Computed values

| Formula | Symmetry | Case | Functional | Remark | Surface formation energy [J m⁻²] |
|---|---|---|---|---|---|
| Sn2Ga3NiY3 (10-10) surface | P-62m | 6.2 Å thick | DFT-r2SCAN | - | 0.88 |
| wolframite NbInO4 (010) surface | - | 17.4 Å thick | SCAN+rVV10 | doubtful: it includes the strain energy of another functional's geometry | 1.06 |
| Cu7Zn2Ga2 | Imm2 | (010) surface, 5.4 Å film | DFT (LDA) | doubtful: it includes the strain energy of another functional's geometry | 1.92 |
| IrSc2Mg (110) surface | Fm-3m | 7.0 Å thick | DFT-HSE06 | doubtful: it includes the strain energy of another functional's geometry | 1.41 |